The Feᵢ–Ge_Si complex in Si (net magnetization 3 μB (q = +1), 2 μB (q = 0)) was studied in r²SCAN (remark: the pair isn't bound at some charges; such values missed their lab check), where its structural relaxation energy of the q = +1 state from the atomic positions of the q = 0 state equals 0.08 eV, its mean number of phonons emitted (Huang–Rhys factor) on relaxing in charge state +1 from the charge 0 geometry equals 3.3, its effective phonon energy at charge +1, +1/0 configuration coordinate equals 24 meV, its structural relaxation energy of the q = 0 state from the atomic positions of the q = +1 state equals 0.08 eV, its mean number of phonons emitted (Huang–Rhys factor) on relaxing in charge state 0 from the charge +1 geometry equals 3.2 and its effective phonon energy at charge 0, +1/0 configuration coordinate equals 25 meV.
the gas-phase proton-transfer reaction W(NH₂)Cl₄ + NH₃ → W(NH₂)₂Cl₃ + HCl was studied in ωB97X-D3(BJ), where its bond length r(W–Cl) (reactant 1, reacting bond) equals 2.25 angstrom, its BO_Mayer(W–Cl) of the reacting bond in reactant 1 equals 1.15, its Hirshfeld atomic charge on tungsten in reactant 1 equals 0.55 e, its d(H–N) of the reacting bond in the second reactant equals 1.01 angstrom and its H–N Mayer bond order in the second reactant (reacting bond) equals 1.00.
Within rev-vdW-DF2, an ordered monolayer of the phosphonic acid C6H7O3P (R-PO(OH)2 → RPO3H* + H*, R = phenyl, H* on a surface anion) on adsorbate-free RuO₂(110) (packing density 5.1 molecules/nm², 2 per supercell) (remark: not checked against measurements; r2SCAN+rVV10's magnetism here may be an artefact) is found to have a work function of the surface without the monolayer of 5.68 eV.
the first transition state in the aqueous cleavage of the Zn-O bond of Zn(OH)(H2O)2-OZn(OH)(H2O)2 (a cluster model of an oxide of In, Ga, Zn or Sn, such as IGZO or ITO) by HBr (3 further explicit waters, etchant at 1 mol/L, its parts already together, a path on which the metal first binds the new group; at this point: Zn-Br forms) was studied in ωB97M-V/SMD//B3LYP-D4, where its Wiberg bond index of the Zn–O bond to the leaving group equals 0.19, its IAO net charge q(Zn) of the central atom equals 1.54 e, its leaving-oxygen IAO charge equals -1.16 e and its forming-bond Zn–Br Wiberg index equals 0.07.